DFT results

compound; space group; theory; result
C₅H₈N₂O₂; Pnma, no. 62; r²SCAN+rVV10; "number of electrons in occupied 2p states per N atom 3.4; occupied N 2p band centre relative to the VBM -5.20 eV"
KBaNbS4; Pnma; r²SCAN+rVV10; "number of electrons in occupied 3p states per K atom 6.0; occupied K 3p band centre relative to the VBM -13.09 eV; number of electrons in occupied 5p states per Ba atom 6.0; occupied Ba 5p band centre relative to the VBM -12.03 eV; number of electrons in occupied 4d states per Nb atom 3.9; number of electrons in occupied 3p states per S atom 4.8"
TaVGeC; P6₃mc, no. 186; DFT (r2SCAN); "number of electrons in occupied 5d states per Ta atom 4.0; normalized first moment of the occupied Ta 5d projected density of states about EF -3.89 eV; number of electrons in occupied 3d states per V atom 3.9; normalized first moment of the occupied V 3d projected density of states about EF -2.69 eV; number of electrons in occupied 4s states per Ge atom 1.4; normalized first moment of the occupied Ge 4s projected density of states about EF -9.19 eV"
Ga2SeS2; Cc; DFT (r2SCAN); "number of electrons in occupied 4s states per Ga atom 1.0; occupied Ga 4s band centre relative to the VBM -7.48 eV; number of electrons in occupied 4p states per Ga atom 1.7; number of electrons in occupied 4p states per Se atom 4.4; occupied Se 4p band centre relative to the VBM -2.78 eV; number of electrons in occupied 3p states per S atom 4.6"
IrPd₂Pt₉; P4/mmm, no. 123; DFT (r2SCAN); "number of electrons in occupied 5d states per Ir atom 7.9; normalized first moment of the occupied Ir 5d projected density of states about EF -3.30 eV; number of electrons in occupied 4d states per Pd atom 9.2; normalized first moment of the occupied Pd 4d projected density of states about EF -2.86 eV; number of electrons in occupied 5d states per Pt atom 8.9; normalized first moment of the occupied Pt 5d projected density of states about EF -3.46 eV"
Ti₂SiSb₃; P4̄m2, no. 115; DFT (r2SCAN); "number of electrons in occupied 5p states per Sb atom 3.4; normalized first moment of the occupied Sb 5p projected density of states about EF -3.45 eV"
C₁₃H₁₄N₄O₄; P1̄, no. 2; r²SCAN+rVV10; "number of electrons in occupied 2p states per C atom 2.6; occupied C 2p band centre relative to the VBM -5.25 eV; number of electrons in occupied 1s states per H atom 0.6; occupied H 1s band centre relative to the VBM -5.94 eV; number of electrons in occupied 2p states per O atom 4.5; occupied O 2p band centre relative to the VBM -4.09 eV"
Sn₅Te₆; C2/m, no. 12; r²SCAN+rVV10; "number of electrons in occupied 5s states per Sn atom 1.8; normalized first moment of the occupied Sn 5s projected density of states about EF -6.37 eV; number of electrons in occupied 5p states per Sn atom 2.1; number of electrons in occupied 5s states per Te atom 1.8; normalized first moment of the occupied Te 5s projected density of states about EF -11.22 eV; number of electrons in occupied 5p states per Te atom 4.3"
LaNbB₄; P6/mmm, no. 191; DFT (r2SCAN); "number of electrons in occupied 2p states per B atom 2.4; normalized first moment of the occupied B 2p projected density of states about EF -4.54 eV"
C₂₄H₂₈EuLiN₈S₄; C2, no. 5; r²SCAN+rVV10; "number of electrons in occupied 2p states per N atom 3.6; occupied N 2p band centre relative to the VBM -4.36 eV; number of electrons in occupied 1s states per H atom 0.6; occupied H 1s band centre relative to the VBM -5.51 eV; number of electrons in occupied 3p states per S atom 4.3; occupied S 3p band centre relative to the VBM -1.43 eV"
TiPdCu; Pnma, no. 62; DFT (r2SCAN); "number of electrons in occupied 3d states per Ti atom 2.8; normalized first moment of the occupied Ti 3d projected density of states about EF -2.24 eV; number of electrons in occupied 4d states per Pd atom 9.2; normalized first moment of the occupied Pd 4d projected density of states about EF -3.80 eV; number of electrons in occupied 3d states per Cu atom 9.7; normalized first moment of the occupied Cu 3d projected density of states about EF -3.27 eV"
Sc₆As₃SeS₂; C2/m, no. 12; DFT (r2SCAN); "number of electrons in occupied 3d states per Sc atom 1.9; normalized first moment of the occupied Sc 3d projected density of states about EF -3.40 eV; number of electrons in occupied 4s states per As atom 1.6; normalized first moment of the occupied As 4s projected density of states about EF -11.65 eV; number of electrons in occupied 4p states per As atom 4.1; normalized first moment of the occupied As 4p projected density of states about EF -3.47 eV"